| formula | symmetry | system | method | remark | result | experiment |
|---|---|---|---|---|---|---|
| cubic CuWO3 | #221 | - | GGA-PBE | - | lowest optical-branch frequency at the BZ center (negative for an imaginary mode) -59.06 1/cm | - |
| trigonal W3ReS2Se6 | #156 | - | GFN1-xTB (tight binding) | doubtful: it relaxed to a cell whose proportions differ from the given one's by over 8% | lowest optical-branch frequency at the BZ center (negative for an imaginary mode) 13.49 1/cm | - |
| NbSe2 | - | sheet | GGA-PBEsol | - | lowest optical-branch frequency at the BZ center (negative for an imaginary mode) 142.4 1/cm | - |
| orthorhombic CuScSSe | #25 | - | PET-MAD-S 1.6 (machine-learned potential) | - | lowest optical-branch frequency at the BZ center (negative for an imaginary mode) 56.98 1/cm | - |
| tetragonal ordered Sn0.5Ge0.5O2 | #119 | +2.4% uniaxial strain along [001] | rigid-ion Morse (force field) | - | lowest optical-branch frequency at the BZ center (negative for an imaginary mode) 196.2 1/cm | - |
| MnP-type NiSi | Pnma | - | GGA-PBE | - | lowest optical-branch frequency at the BZ center (negative for an imaginary mode) 149.4 1/cm | - |
| cubic CaTiO3 | #221 | on the lattice of SrTiO3 | GGA-PBEsol | - | lowest optical-branch frequency at the BZ center (negative for an imaginary mode) -160.9 1/cm; relative permittivity ε_r (electronic contribution, averaged over directions) 6.393; long-wavelength index of refraction (isotropic average) 2.529; optical birefringence (extraordinary minus ordinary) 0.000 | unstrained CaTiO3 (Pnma): electronic permittivity = 6 (from n squared); unstrained CaTiO3 (perovskite, Pnma): refractive index = 2.34 (at 589 nm); unstrained CaTiO3 (perovskite, orthorhombic, Pnma): size of the birefringence = 0.002 (single crystal, at 589 nm) |
| trigonal MgCu2SiO4 | #164 | - | rigid-ion Morse (force field) | - | lowest optical-branch frequency at the BZ center (negative for an imaginary mode) -178.9 1/cm | - |
| tetragonal ordered CoGa0.5Al0.5 | #123 | - | GGA-PBE | - | lowest optical-branch frequency at the BZ center (negative for an imaginary mode) 184.1 1/cm | - |
| monoclinic CoPtAl5 | #8 | - | EAM (force field) | - | lowest optical-branch frequency at the BZ center (negative for an imaginary mode) 89.73 1/cm | - |
| trigonal ordered In0.5Ga0.5P0.5Sb0.5 | #156 | - | LDA | - | lowest optical-branch frequency at the BZ center (negative for an imaginary mode) 35.28 1/cm | - |
| monoclinic ordered In0.25Ga0.75N | #6 | - | GGA-PBE | - | lowest optical-branch frequency at the BZ center (negative for an imaginary mode) 102.3 1/cm | - |
| Y2O3 | R-3c | on the lattice of In2O3 | GGA-PBE | - | lowest optical-branch frequency at the BZ center (negative for an imaginary mode) 160.3 1/cm; relative permittivity ε_r (electronic contribution, averaged over directions) 4.196 | unstrained Y2O3 (Ia-3): electronic permittivity = 3.72 (square of refractive index) |
| InF3 | R-3c | - | r²SCAN | - | lowest optical-branch frequency at the BZ center (negative for an imaginary mode) 118.4 1/cm | - |
| ZrHf3O8 | C222 | - | GGA-PBE | - | lowest optical-branch frequency at the BZ center (negative for an imaginary mode) 111.2 1/cm | - |
| trigonal ordered ZnCl1.5Br0.5 | #156 | - | PBE+D3(BJ) | - | lowest optical-branch frequency at the BZ center (negative for an imaginary mode) 18.70 1/cm; relative permittivity ε_r (electronic contribution, averaged over directions) 3.800 | - |
| orthorhombic ordered Ge0.5Si0.5O2 | #65 | on the lattice of HfSiO4 | GGA-PBE | - | lowest optical-branch frequency at the BZ center (negative for an imaginary mode) 58.79 1/cm | - |
| tetragonal Bi2TiAlO6 | #123 | - | MACE-MPA-0 (machine-learned potential) | - | lowest optical-branch frequency at the BZ center (negative for an imaginary mode) -210.0 1/cm | - |
| monoclinic ordered Sr0.5Ca0.5Zn2Bi2 | #10 | - | SevenNet-l3i5 (machine-learned potential) | - | lowest optical-branch frequency at the BZ center (negative for an imaginary mode) 23.88 1/cm | - |
| trigonal PtS2 | #164 | - | GFN1-xTB (tight binding) | - | lowest optical-branch frequency at the BZ center (negative for an imaginary mode) -233.7 1/cm | - |
| rhombohedral Hf2ZrCr2N5 | #160 | - | MACE-MPA-0 (machine-learned potential) | - | lowest optical-branch frequency at the BZ center (negative for an imaginary mode) 77.99 1/cm | - |
| trigonal Te | P3121 | +1.6% biaxial strain in the (0001) plane | PBE+D3 | - | lowest optical-branch frequency at the BZ center (negative for an imaginary mode) 80.18 1/cm | - |
| tetragonal NaAgO | #139 | started as I-4m2 | GGA-PBEsol | - | lowest optical-branch frequency at the BZ center (negative for an imaginary mode) 55.95 1/cm; relative permittivity ε_r (electronic contribution, averaged over directions) 4.670; long-wavelength index of refraction (isotropic average) 2.161 | - |
| HfTaSe4 | - | sheet | PET-OMat-S (machine-learned potential) | - | lowest optical-branch frequency at the BZ center (negative for an imaginary mode) 67.69 1/cm | - |
| rhombohedral ordered AlP0.5As0.5 | #160 | +2.4% shear strain between [0001] and [1-100] | GGA-PBEsol | - | lowest optical-branch frequency at the BZ center (negative for an imaginary mode) 83.98 1/cm | - |
| cubic Ba4Zr3SnO12 | #229 | - | MACE-MPA-0 (machine-learned potential) | - | lowest optical-branch frequency at the BZ center (negative for an imaginary mode) 62.36 1/cm | - |
| orthorhombic ordered Hf0.5Zr0.5GeO4 | #47 | - | r²SCAN | - | lowest optical-branch frequency at the BZ center (negative for an imaginary mode) 51.03 1/cm | - |
| cubic Ni3Ag | #225 | - | GGA-PBE | - | lowest optical-branch frequency at the BZ center (negative for an imaginary mode) 156.6 1/cm | - |
| tetragonal CuAgCl2 | #115 | at 3 GPa | PBE+D4 | - | lowest optical-branch frequency at the BZ center (negative for an imaginary mode) -104.0 1/cm | - |
| α-NaOH | - | -1.5% uniaxial strain along [010] | GGA-PBE | - | lowest optical-branch frequency at the BZ center (negative for an imaginary mode) -236.4 1/cm | - |
| monoclinic MnFePd3Ni3 | #10 | - | MACE-MPA-0 (machine-learned potential) | - | lowest optical-branch frequency at the BZ center (negative for an imaginary mode) 96.94 1/cm | - |
| hcp Ir | P63/mmc | +1% biaxial strain in the (0001) plane | PET-MAD-S 1.6 (machine-learned potential) | - | lowest optical-branch frequency at the BZ center (negative for an imaginary mode) 102.0 1/cm | - |